Calculated properties

Crystal  Case  Method  Remark  Result
Mn 3-atom cluster supported on TiN(111) with a complete NH layer occupying the next layer of N sites  minimum-energy piled-up or vertical arrangement  r²SCAN+rVV10  its magnetic state differs between methods; an idealized termination  shortest intracluster Mn–Mn distance 2.59 angstrom; shortest bond length to surface N 2.06 angstrom; cluster net charge from Bader analysis 1.67 e; net Hirshfeld spin moment of the cluster 4.5 μB; energy to detach the cluster from the support with its shape held frozen (positive if bound) 4.70 eV
gaseous Ru(O)H2⁻  doublet, anion of: dihydridooxoruthenium  ωB97X-D3(BJ)  -  q_Hirshfeld(Ru) -0.09 e; q_Hirshfeld(O) -0.47 e; Hirshfeld net atomic charge on each hydrogen -0.22 e; Ru Hirshfeld spin population 0.81; O Hirshfeld spin population 0.19; Hirshfeld atomic spin population of each H 0.00
am-InGaZnO4  O atom (bonded to 2 In and 1 Ga; to 2 In, 1 Ga and 1 Zn without the defect; 3.32 Å from the defect) at interstitial H (charge -1; as a hydroxyl; nearest metals Ga at 2.3 Å, In at 2.4 Å, Ga at 2.4 Å, Ga at 2.6 Å and In at 3.0 Å)  r²SCAN  such values missed their lab check; a learned potential made the glass; metals trap two of the electrons, and in HSE06 such forms are almost never as stable as charge +1; includes a lasting rearrangement of the glass  ¹⁷O NMR quadrupolar coupling parameter C_Q 4.78 MHz; electric-field-gradient (EFG) asymmetry η 0.57
dissociative electron capture by gaseous B(NH2)3 to form the B(NH2)2⁻ anion and neutral NH2  -  B2GP-PLYP-D3(BJ)//ωB97X-D3(BJ)  not checked against measurements  thermochemical reaction threshold ΔE(0 K) 5.31 eV